{"compound": "Co₂AuSn", "space_group": "P4/mmm", "system": "under biaxial strain of -1% in the (100) plane", "method": "PBEsol", "magnetic moment [Bohr magnetons per atom]": 0.3}
{"compound": "Gd₂MoO₂", "space_group": "I4/mmm", "system": "under uniaxial strain of +1% in the [001] direction", "method": "r2SCAN-L", "magnetic moment [Bohr magnetons per atom]": 3.6}